Within r2SCAN meta-GGA, rhombohedral Lu2HfO4S [No. 166] is found to have an energy relative to competing phases of 49 meV atom⁻¹.

monoclinic Ba10Au3I17 [No. 11] was studied in r²SCAN+rVV10 (remark: with spin-orbit coupling), where its energy relative to competing phases equals 43 meV atom⁻¹.

Within r²SCAN+rVV10, rhombohedral La5Cu3GaSi4BrF [No. 160] is found to have an energy relative to competing phases of 34 meV atom⁻¹, a cohesive energy of 5.06 eV/atom and a total density of states (TDOS) at EF of 0.49 per eV per atom.

Within r2SCAN meta-GGA, cubic KThPt4 [No. 216] is found to have an energy relative to competing phases of 72 meV atom⁻¹ and a total density of states (TDOS) at EF of 0.76 per eV per atom.

rhombohedral LiTiW3Si8N16 [No. 160] was studied in r2SCAN meta-GGA, where its energy relative to competing phases equals 70 meV atom⁻¹ and its total density of states (TDOS) at EF equals 0.14 per eV per atom.

Within r²SCAN+rVV10, triclinic HgV2O6 [No. 2] is found to have an energy relative to competing phases of 29 meV atom⁻¹.

Within r²SCAN+rVV10, La12CoNi9Ir2Al12 [Pm] is found to have an energy relative to competing phases of 38 meV atom⁻¹ and a total density of states (TDOS) at EF of 0.33 per eV per atom.

Within r²SCAN+rVV10, tetragonal Ni2Cu2Zn3Ge [No. 123] is found to have an energy relative to competing phases of 43 meV atom⁻¹ and a total density of states (TDOS) at EF of 0.34 per eV per atom.

Within r2SCAN meta-GGA, trigonal Mg3Ga8As10 [No. 156] is found to have an energy relative to competing phases of 50 meV atom⁻¹.

CaMgCd2Te4 [I-4] was studied in r2SCAN meta-GGA, where its energy relative to competing phases equals 93 meV atom⁻¹.

Within r2SCAN meta-GGA, orthorhombic CaTi4Sn3O12 [No. 59] (remark: with spin-orbit coupling) is found to have an energy relative to competing phases of 92 meV atom⁻¹.

Within r2SCAN meta-GGA, orthorhombic WNiPt [No. 59] (remark: with spin-orbit coupling) is found to have an energy relative to competing phases of 52 meV atom⁻¹.